Computed values

V5Pd4Pt (P4/mmm) by r2SCAN → electrons per atom (filled shells, V 3d) 3.8, band centre from the Fermi level (filled shells, V 3d) -1.68 eV, electrons per atom (filled shells, Pd 4d) 9.2, band centre from the Fermi level (filled shells, Pd 4d) -3.84 eV, electrons per atom (filled shells, Pt 5d) 8.8, band centre from the Fermi level (filled shells, Pt 5d) -4.38 eV